First-principles data

Within r2SCAN meta-GGA, an isolated Mo adatom on C11b-phase MoSi2(110) with Mo/Si termination (ideal truncation of the bulk crystal) (remark: this method missed its lab check on pure metals' adatoms; its lowest form is Mo on Si's site plus Si adatom; uses lower magnetic states in which it wasn't relaxed; this ideal face wouldn't be stable in equilibrium; may not be converged with the cell's size) is found to have a total activation energy of diffusion (E_form + E_mig) in the [-110] direction, stoichiometric crystal at 300 °C of 3.83 eV and a Q⊥ (E_f + Em) for diffusion perpendicular to [-110], stoichiometric crystal at 300 °C of 3.70 eV.